Calculations on RhBa<sub>4</sub>O<sub>6</sub>(10-11) (space group R-3c, no. 167) (top layer O, then 2 Ba, from the bulk band edges) with HSE06 hybrid DFT yield an electron affinity of 1.50 eV.
With r2SCAN meta-GGA, we obtain for the (011) surface of Yb8Si11 (space group Imm2) (ending in Si over YbSi) a work function of 4.09 eV.
Calculations on the (010) surface of Mg2GaVN4 (space group Pmn21) (ending in Mg2N2 over GaVN, from the bulk band edges) with HSE06 hybrid DFT yield an electron affinity of 1.72 eV.
Calculations on Li migration by the interstitial mechanism in LiYbO2 (space group I41/amd) (charge: 1, path: the easiest) with r2SCAN on a learned potential's paths yield a migration barrier of 0.21 eV.
With r2SCAN with HSE06 band edges, we obtain for interstitial H (H<sub>i</sub>) in MgNa<sub>4</sub>TeO<sub>6</sub> (space group C2, no. 5) a zero phonon line (hole capture at charge 0) of 3.59 eV, a relaxation energy (hole capture at charge 0) of 1.48 eV, an emission peak if radiative (hole capture at charge 0) of 2.11 eV and an emission width at 300 K (hole capture at charge 0) of 0.78 eV.
Calculations on InCd<sub>2</sub>AgSe<sub>4</sub> (space group I-42m, no. 121) with r2SCAN+rVV10 yield an energy of formation of -0.61 eV/atom.
With r2SCAN+rVV10, we obtain for GaMg<sub>2</sub>AgTe<sub>4</sub>(110) (space group I-42m, no. 121) (top layer AgGaTe<sub>2</sub>, then Te, from the bulk band edges) an electron affinity of 3.93 eV.
Calculations on O substituting for P (O<sub>P</sub>) in orthorhombic cadmium diphosphide (Wyck. 4a, frac. coords. 0.01 0.73 0.15) with r2SCAN with HSE06 band edges yield a zero phonon line (electron capture at charge 0) of 1.09 eV, a relaxation energy (electron capture at charge 0) of 0.38 eV, a mean phonon energy (electron capture at charge 0) of 24 meV, a lower bound on the Huang Rhys factor (electron capture at charge 0) of 15.6, a classical barrier to nonradiative capture (electron capture at charge 0) of 0.34 eV and an emission peak if radiative (electron capture at charge 0) of 0.71 eV.